First-principles data

Calculations on Pt₄SnSb₃ in Pmm2 with r2SCAN yield a product of resistivity and electron mean free path along the least favourable axis of 15.5 ×10⁻¹⁶ Ω m². Calculations on Ni5Zn in C2/m with r2SCAN yield a product of resistivity and electron mean free path along the least favourable axis of 11.0 ×10⁻¹⁶ Ω m² and a spin polarisation of the current of 54 %. With r2SCAN, we obtain for BaAu₄Al₈Si in I4/mmm a product of resistivity and electron mean free path along the least favourable axis of 67.4 ×10⁻¹⁶ Ω m². Calculations on BaCaPt₈B₂ in P6/mmm with r2SCAN yield a product of resistivity and electron mean free path along the least favourable axis of 25.0 ×10⁻¹⁶ Ω m². Calculations on VW₂Mo₂ in C2/m with r2SCAN yield a product of resistivity and electron mean free path along the least favourable axis of 9.66 ×10⁻¹⁶ Ω m². With r2SCAN+rVV10, we obtain for Ag2AsSe5 in P1 a product of resistivity and electron mean free path along the least favourable axis of 74.7 ×10⁻¹⁶ Ω m². With r2SCAN, we obtain for ScZr₂Pd₃ in P4/mmm a product of resistivity and electron mean free path along the least favourable axis of 14.7 ×10⁻¹⁶ Ω m². With r2SCAN, we obtain for YPtZn in Pnma a product of resistivity and electron mean free path along the least favourable axis of 40.4 ×10⁻¹⁶ Ω m².